Calculated properties

Q: What does rev-vdW-DF2 give for the reaction 3 MoO2Br2(g) + 7 SiCl4(g) + 11 H2(g) → Mo3Si(s) + 6 SiBrCl3(g) + 10 HCl(g) + 6 H2O(g) (remark: this method missed its lab check, putting depositions too far uphill)?
A: The electronic reaction energy ΔEr is 3.90 eV, the Gibbs free energy of reaction at 200 °C and 1 bar partial pressure of each gas is 3.41 eV, the Gibbs free energy of reaction at 300 °C and 1 bar partial pressure of each gas is 3.08 eV and the Gibbs free energy of reaction at 400 °C and 1 bar partial pressure of each gas is 2.76 eV.

Q: What does optB88-vdW//rev-vdW-DF2 give for WCl₆(g) + 3 H₂O(g) → W(s) + 3/2 O₂(g) + 6 HCl(g) (remark: this method missed its lab check, putting depositions too far uphill)?
A: The electronic reaction energy ΔEr is 8.84 eV, the Gibbs free energy of reaction at 200 °C and 1 bar partial pressure of each gas is 5.95 eV, the Gibbs free energy of reaction at 300 °C and 1 bar partial pressure of each gas is 5.47 eV and the Gibbs free energy of reaction at 400 °C and 1 bar partial pressure of each gas is 4.99 eV.

Task: estimate the optB88-vdW//rev-vdW-DF2 result for the reaction 1/3 Ru3(CO)12(g) + Al(CH3)3(g) → RuAl(s) + 3/2 C2H6(g) + 4 CO(g) (remark: this method missed its lab check, putting depositions too far uphill).
Answer: electronic reaction energy ΔEr 1.13 eV, Gibbs free energy of reaction at 200 °C and 1 bar partial pressure of each gas -1.49 eV, Gibbs free energy of reaction at 300 °C and 1 bar partial pressure of each gas -2.01 eV and Gibbs free energy of reaction at 400 °C and 1 bar partial pressure of each gas -2.52 eV

Task: estimate the r2SCAN+rVV10//rev-vdW-DF2 result for the deposition of solid MoSi₂ by MoO₂Cl₂(g) + Si₂Cl₆(g) + 6 H₂(g) → MoSi₂(s) + 8 HCl(g) + 2 H₂O(g) (remark: this method missed its lab check, putting depositions too far uphill).
Answer: electronic reaction energy ΔEr 3.40 eV, Gibbs free energy of reaction at 200 °C and 1 bar partial pressure of each gas 2.20 eV, Gibbs free energy of reaction at 300 °C and 1 bar partial pressure of each gas 1.89 eV and Gibbs free energy of reaction at 400 °C and 1 bar partial pressure of each gas 1.58 eV

Task: estimate the r2SCAN+rVV10//rev-vdW-DF2 result for the reaction Pt(acac)2(g) + 2 Al(CH3)3(g) → Pt(s) + 2 Al(acac)(CH3)2(g) + 1/2 C2H4(g) + CH4(g) (acac: acetylacetonate) (remark: this method missed its lab check, putting depositions too far uphill).
Answer: electronic reaction energy ΔEr -6.05 eV, Gibbs free energy of reaction at 200 °C and 1 bar partial pressure of each gas -6.07 eV, Gibbs free energy of reaction at 300 °C and 1 bar partial pressure of each gas -6.09 eV and Gibbs free energy of reaction at 400 °C and 1 bar partial pressure of each gas -6.10 eV

Task: estimate the rev-vdW-DF2 result for the reaction Co(tmeda)Cl2(g) + 2 SiH(CH3)3(g) → Co(s) + tmeda(g) + 2 SiCl(CH3)3(g) + H2(g) (tmeda: tetramethylethylenediamine) (remark: this method missed its lab check, putting depositions too far uphill).
Answer: electronic reaction energy ΔEr -1.46 eV, Gibbs free energy of reaction at 200 °C and 1 bar partial pressure of each gas -2.10 eV, Gibbs free energy of reaction at 300 °C and 1 bar partial pressure of each gas -2.21 eV and Gibbs free energy of reaction at 400 °C and 1 bar partial pressure of each gas -2.32 eV

Task: estimate the RPBE//rev-vdW-DF2 result for the reaction 5 TiCl4(g) + 3 SiCl4(g) + 16 H2(g) → Ti5Si3(s) + 32 HCl(g) (remark: this method missed its lab check, putting depositions too far uphill).
Answer: electronic reaction energy ΔEr 25.54 eV, Gibbs free energy of reaction at 200 °C and 1 bar partial pressure of each gas 19.73 eV, Gibbs free energy of reaction at 300 °C and 1 bar partial pressure of each gas 18.49 eV and Gibbs free energy of reaction at 400 °C and 1 bar partial pressure of each gas 17.28 eV

Task: estimate the rev-vdW-DF2 result for the reaction 3 Al(CH3CH(CH2)CH3)3(g) + Ni(EtCp)2(g) → NiAl3(s) + 2 cyclo[C(CHCH3)CHCHCHCH](g) + 9 CH3C(CH2)CH3(g) + 11/2 H2(g) (remark: this method missed its lab check, putting depositions too far uphill).
Answer: electronic reaction energy ΔEr 6.00 eV, Gibbs free energy of reaction at 200 °C and 1 bar partial pressure of each gas -4.30 eV, Gibbs free energy of reaction at 300 °C and 1 bar partial pressure of each gas -6.11 eV and Gibbs free energy of reaction at 400 °C and 1 bar partial pressure of each gas -7.93 eV

Task: estimate the rev-vdW-DF2 result for the reaction Ru(C2H5)Cp(CO)2(g) + 71/12 O3(g) → Ru(s) + 9 CO2(g) + 13/4 H2(g) + 7/4 H2O(g) (remark: this method missed its lab check, putting depositions too far uphill).
Answer: electronic reaction energy ΔEr -44.16 eV, Gibbs free energy of reaction at 200 °C and 1 bar partial pressure of each gas -48.66 eV, Gibbs free energy of reaction at 300 °C and 1 bar partial pressure of each gas -49.53 eV and Gibbs free energy of reaction at 400 °C and 1 bar partial pressure of each gas -50.40 eV

Q: What does optB88-vdW//rev-vdW-DF2 give for the reaction NiCp(NO)(g) + 2 SiH3CH3(g) → NiSi2(s) + 3/4 CpH(g) + 5/8 C2H2(g) + HCN(g) + CO(g) + 41/8 H2(g) (remark: this method missed its lab check, putting depositions too far uphill)?
A: The electronic reaction energy ΔEr is 2.25 eV, the Gibbs free energy of reaction at 200 °C and 1 bar partial pressure of each gas is -1.67 eV, the Gibbs free energy of reaction at 300 °C and 1 bar partial pressure of each gas is -2.35 eV and the Gibbs free energy of reaction at 400 °C and 1 bar partial pressure of each gas is -3.04 eV.

Task: estimate the RPBE//rev-vdW-DF2 result for the reaction CoCp(CO)2(g) + 2/3 Si3H8(g) → CoSi2(s) + CpH(g) + 2 CO(g) + 13/6 H2(g) (remark: this method missed its lab check, putting depositions too far uphill).
Answer: electronic reaction energy ΔEr 0.10 eV, Gibbs free energy of reaction at 200 °C and 1 bar partial pressure of each gas -2.00 eV, Gibbs free energy of reaction at 300 °C and 1 bar partial pressure of each gas -2.41 eV and Gibbs free energy of reaction at 400 °C and 1 bar partial pressure of each gas -2.80 eV

Task: estimate the r2SCAN+rVV10//rev-vdW-DF2 result for the reaction 14 Mo2N(s) + Mo(CO)6(g) → 6 Mo2C(s) + 3 MoO2(s) + 14 MoN(s) (remark: this method missed its lab check, putting depositions too far uphill).
Answer: electronic reaction energy ΔEr -14.26 eV, Gibbs free energy of reaction at 200 °C and 1 bar partial pressure of each gas -11.66 eV, Gibbs free energy of reaction at 300 °C and 1 bar partial pressure of each gas -11.09 eV and Gibbs free energy of reaction at 400 °C and 1 bar partial pressure of each gas -10.51 eV

Q: What does RPBE//rev-vdW-DF2 give for the reaction MoF6(g) + 3/2 SiHCl3(g) + 3/2 H2(g) → Mo(s) + 3/2 SiF4(g) + 9/2 HCl(g) (remark: this method missed its lab check, putting depositions too far uphill)?
A: The electronic reaction energy ΔEr is -2.60 eV, the Gibbs free energy of reaction at 200 °C and 1 bar partial pressure of each gas is -3.89 eV, the Gibbs free energy of reaction at 300 °C and 1 bar partial pressure of each gas is -4.15 eV and the Gibbs free energy of reaction at 400 °C and 1 bar partial pressure of each gas is -4.42 eV.

Q: What does RPBE//rev-vdW-DF2 give for the reaction 1/2 [ScCl3]2(g) + 4 SiH3N(CH3)2(g) → ScSi(s) + 4 CH3NCH2(g) + 3 SiH3Cl(g) + 7/2 H2(g) (remark: this method missed its lab check, putting depositions too far uphill)?
A: The electronic reaction energy ΔEr is 6.27 eV, the Gibbs free energy of reaction at 200 °C and 1 bar partial pressure of each gas is 1.78 eV, the Gibbs free energy of reaction at 300 °C and 1 bar partial pressure of each gas is 1.02 eV and the Gibbs free energy of reaction at 400 °C and 1 bar partial pressure of each gas is 0.24 eV.

Task: estimate the RPBE//rev-vdW-DF2 result for the reaction 3 AlH3(N(CH3)3)(g) + IrF6(g) → Ir(s) + 3 AlHF2(g) + 3 N(CH3)3(g) + 3 H2(g) (remark: this method missed its lab check, putting depositions too far uphill).
Answer: electronic reaction energy ΔEr -12.83 eV, Gibbs free energy of reaction at 200 °C and 1 bar partial pressure of each gas -16.50 eV, Gibbs free energy of reaction at 300 °C and 1 bar partial pressure of each gas -17.20 eV and Gibbs free energy of reaction at 400 °C and 1 bar partial pressure of each gas -17.91 eV

Task: estimate the r2SCAN+rVV10//rev-vdW-DF2 result for the reaction Hf(N(CH3)2)4(g) + 2 SiH4(g) → HfSi2(s) + 4 CH3NCH2(g) + 6 H2(g) (remark: this method missed its lab check, putting depositions too far uphill).
Answer: electronic reaction energy ΔEr 5.22 eV, Gibbs free energy of reaction at 200 °C and 1 bar partial pressure of each gas 0.19 eV, Gibbs free energy of reaction at 300 °C and 1 bar partial pressure of each gas -0.70 eV and Gibbs free energy of reaction at 400 °C and 1 bar partial pressure of each gas -1.60 eV

Task: estimate the optB88-vdW//rev-vdW-DF2 result for the reaction ZrI₄(g) + 4 SiH₂Cl₂(g) → ZrSi₂(s) + 2 SiI₂(g) + 8 HCl(g) (remark: this method missed its lab check, putting depositions too far uphill).
Answer: electronic reaction energy ΔEr 9.54 eV, Gibbs free energy of reaction at 200 °C and 1 bar partial pressure of each gas 6.24 eV, Gibbs free energy of reaction at 300 °C and 1 bar partial pressure of each gas 5.60 eV and Gibbs free energy of reaction at 400 °C and 1 bar partial pressure of each gas 4.95 eV

Q: What does rev-vdW-DF2 give for the reaction 3/2 [Al(N(CH3)2)3]2(g) + Ni(CH2CHCH2)Cp(g) → NiAl(s) + Al(N(CH3)2)2Cp(g) + Al(CH2CHCH2)(N(CH3)2)2(g) + 5 CH3NCH2(g) + 5/2 H2(g) (remark: this method missed its lab check, putting depositions too far uphill)?
A: The electronic reaction energy ΔEr is 8.23 eV, the Gibbs free energy of reaction at 200 °C and 1 bar partial pressure of each gas is 1.66 eV, the Gibbs free energy of reaction at 300 °C and 1 bar partial pressure of each gas is 0.49 eV and the Gibbs free energy of reaction at 400 °C and 1 bar partial pressure of each gas is -0.68 eV.

Task: estimate the RPBE//rev-vdW-DF2 result for the reaction Ni(tmeda)Cl2(g) + HCOOH(g) → Ni(s) + tmeda(g) + CO2(g) + 2 HCl(g) (tmeda: tetramethylethylenediamine) (remark: this method missed its lab check, putting depositions too far uphill).
Answer: electronic reaction energy ΔEr 0.20 eV, Gibbs free energy of reaction at 200 °C and 1 bar partial pressure of each gas -1.50 eV, Gibbs free energy of reaction at 300 °C and 1 bar partial pressure of each gas -1.80 eV and Gibbs free energy of reaction at 400 °C and 1 bar partial pressure of each gas -2.09 eV

Q: What does r2SCAN+rVV10//rev-vdW-DF2 give for the reaction HfF4(g) + 3/2 (CH3)3CNH2(g) → HfN(s) + CH3C(CH2)CH3(g) + 1/2 CH3C(CH3)NH(g) + 1/4 C2H4(g) + 4 HF(g) (remark: this method missed its lab check, putting depositions too far uphill)?
A: The electronic reaction energy ΔEr is 5.39 eV, the Gibbs free energy of reaction at 200 °C and 1 bar partial pressure of each gas is 2.99 eV, the Gibbs free energy of reaction at 300 °C and 1 bar partial pressure of each gas is 2.54 eV and the Gibbs free energy of reaction at 400 °C and 1 bar partial pressure of each gas is 2.10 eV.

Q: What does rev-vdW-DF2 give for the reaction TaF₅(gas) + 13/4 SiH₂Cl₂(gas) ⟶ TaSi₂(solid) + 5/4 SiF₄(gas) + 13/2 HCl(gas) (remark: this method missed its lab check, putting depositions too far uphill)?
A: The electronic reaction energy ΔEr is 2.26 eV, the Gibbs free energy of reaction at 200 °C and 1 bar partial pressure of each gas is 0.40 eV, the Gibbs free energy of reaction at 300 °C and 1 bar partial pressure of each gas is 0.03 eV and the Gibbs free energy of reaction at 400 °C and 1 bar partial pressure of each gas is -0.34 eV.